First-principles data

r²SCAN+rVV10 with HSE06 band edges predicts that rhombohedral AlF₃(101̄4) with an α-CaF₂(110) overlayer has a valence offset (film less substrate) of 1.11 eV and a conduction offset (film less substrate) of -0.145 eV.

r²SCAN+rVV10 with HSE06 band edges gives F-43m BAs(110) on R-3c GaBO3(10-14) a valence offset (film less substrate) of 4.29 eV and a conduction offset (film less substrate) of -0.267 eV.